Ge(111):Cl (1 ML Cl on the top Ge atoms) after adsorption of 14.4 O per nm², removal of one surface atom as GeCl2(g), simulation cell with a 1.25 nm² cross-section parallel to the surface | r²SCAN+rVV10 (remark: not checked against measurements; a rebuilt layer, which a real surface needn't reach; an upper bound) | removal energy (at the easiest site found, with any ligands taken from the surface): 1.95 eV
GaN(10-10), with one NH2 on each top Ga and one H on each top N, after adsorbing 2.0 HF per nm², removal of one surface atom as NH3(g), 0.99 nm² cell | RPBE//r²SCAN+rVV10 (remark: not checked against measurements; an upper bound) | removal energy (at the easiest site found, with any ligands taken from the surface): 0.14 eV
originally adsorbate-free Si(100) with buckled dimer rows in p(2×2) order, with 5.1 HCl nm⁻² added by adsorption, removal of one surface atom as SiCl4(g), simulation cell with a 1.18 nm² cross-section parallel to the surface | rev-vdW-DF2//r²SCAN+rVV10 (remark: not checked against measurements; a rebuilt layer, which a real surface needn't reach; an upper bound) | removal energy (at the easiest site found, with any ligands taken from the surface): 2.98 eV
Ir(100) surface carrying 3.4 adsorbed iodine atoms per nm², with no termination before adsorption, removal of one surface atom as IrI3(g), simulation cell with a 1.18 nm² cross-section parallel to the surface | rev-vdW-DF2//r²SCAN+rVV10 (remark: not checked against measurements; an upper bound) | removal energy (at the easiest site found, with any ligands taken from the surface): 9.50 eV
fluorinated rutile GeO2(110), with 5.6 terminal F and 5.6 bridging F per nm², after replacing 0.9 O per nm² by 2 F each, removal of one surface atom as GeF4(g), 1.07 nm² cell | rev-vdW-DF2//r²SCAN+rVV10 (remark: not checked against measurements; a rebuilt layer, which a real surface needn't reach; an upper bound; sensitive to the slab's thickness) | removal energy (at the easiest site found, with any ligands taken from the surface): 2.90 eV
4H-SiC(000-1):H (one H per top C atom) following adsorption of 4.1 H per square nanometre, removal of one surface atom as SiH4(g), simulation cell with a 0.98 nm² cross-section parallel to the surface | rev-vdW-DF2//r²SCAN+rVV10 (remark: not checked against measurements; a rebuilt layer, which a real surface needn't reach; an upper bound; on the hexagonally stacked one of this polytype's two terraces) | removal energy (at the easiest site found, with any ligands taken from the surface): 5.13 eV
α-quartz SiO2(10-10) with 7.6 vicinal silanols per nm², after adsorbing 6.1 HCl per nm², removal of one surface atom as SiCl4(g), simulation cell with a 1.31 nm² cross-section parallel to the surface | RPBE//r²SCAN+rVV10 (remark: not checked against measurements; an upper bound) | removal energy (at the easiest site found, with any ligands taken from the surface): 2.93 eV
Rh(111) surface carrying 5.4 adsorbed bromine atoms per nm², with no termination before adsorption, removal of one surface atom as Rh(g), simulation cell with a 0.75 nm² cross-section parallel to the surface | rev-vdW-DF2//r²SCAN+rVV10 (remark: not checked against measurements; an upper bound; r2SCAN+rVV10's magnetism here may be an artefact) | removal energy (at the easiest site found, with any ligands taken from the surface): 6.97 eV